DFT results

With PBEsol on HSE06 geometries, we obtain for a Sn–Ge defect pair (Sn$_{Si}$–Ge$_{Si}$) in α-quartz SiO$_{2}$ (spin-1/2 center with charge -1 and roughly C1 symmetry) (remark: a lower, rearranged state exists) a total net spin on germanium atoms of 0.02 electrons, a total net spin on oxygen atoms of 0.59 electrons, a total net spin on silicon atoms of 0.02 electrons and a total net spin on tin atoms of 0.37 electrons.
Calculations on HCOOH on clean monoclinic HfO$_{2}$(001) (coverage 0.95 per nm², reacted: split into CHO2 (on Hf) and H (on O), 1 O-H bond opened) with HSE06-D3//r2SCAN+rVV10 (remark: the surface is metastable, as it has a lower form; other products may be lower) yield a reaction energy for chemisorption from the gas, with reaction at the surface (negative = exothermic) of -3.39 eV.